Simulation summary

| Crystal | Space group | System | Method | ΔE_f [eV per atom] |
|---|---|---|---|---|
| In2PSb | P-4m2 | - | PBEsol+D3 | -0.08 |
| InGaTe2 | - | sheet | PBE+D3(BJ) | -0.20 |